Computed values

Formula; Symmetry; System; Theory; Remark; Substitution energy [eV]
PtAg3; #221; Mg_Ag, 1 in every 24 substituted; hybrid DFT (HSE06); -; -1.61
Ba2LaTaO6; #148; Hf_Ba, 1 in every 8 substituted; r2SCAN+rVV10+SOC; -; 3.84
Pb6Se5; #12; Bi_Pb (site 2 of 2), 1 in every 18 substituted; hybrid DFT (HSE06); doubtful: it includes the strain energy of another functional's geometry; 0.76
In2AsSb; #1; Sn_Sb (site 1 of 2), 1 in every 8 substituted; DFT (PBEsol); -; 0.79
Ga4AlP3As2; #160; In_Ga (site 1 of 4), 1 in every 16 substituted; SCAN+rVV10; doubtful: it includes the strain energy of another functional's geometry; 0.52
L12 Fe3Ga; -; Nb_Ga, 1 in every 8 substituted; MS-PBEl; doubtful: it includes the strain energy of another functional's geometry; 1.71
V3RuRh4; #38; Ti_V (site 1 of 3), 1 in every 12 substituted; DFT (PBEsol); -; -0.53
Sr4SnO6; #167; Bi_Sn, 1 in every 4 substituted; r2SCAN+rVV10; -; 3.26
magnesium telluride; #44; Bi_Te, biaxial ε∥ = +0.5% on (110), doping level 1/16; MACE-MPA-0 (machine-learned potential); -; 1.91
Pt5Au; P4/mmm; Ni substituting for Pt (site 3 of 3), 1 in 20; MS0; doubtful: it includes the strain energy of another functional's geometry; -0.60
TaNb2Ge2; #127; In_Ge, 1 in every 12 substituted; r2SCAN+SOC; doubtful: it includes the strain energy of another functional's geometry; 1.55
BeCd3S4; P-43m; As substituting for S, 1 in 16; DFT (PBEsol); -; 2.52
beta-PdCu; -; Sb_Pd, 1 in every 16 substituted; hybrid DFT (HSE06); -; -0.78
Ta9Co2S6; #189; Fe_Co, 1 in every 4 substituted; hybrid DFT (HSE06); -; 0.88
silicon monotelluride; #166; Al_Si, 1 in every 14 substituted; SevenNet-l3i5 (machine-learned potential); doubtful: it includes the strain energy of another functional's geometry; -0.86
Pt2Ni2Cu5Al; #5; Au_Cu (next to 2 Al, 6 Cu, 2 Ni and 2 Pt), 1 in every 15 substituted; PET-OMat-S (machine-learned potential); -; 0.18